DFT results

PBE bands corrected to HSE06 with PBE electron-phonon scattering, in an energy-diffusion equation gives 20 µm thick 2H-C with a doping concentration of 4×10¹⁵ cm⁻³ a field at which electrons ionise 10⁴ times per cm of 6.77 MV/cm.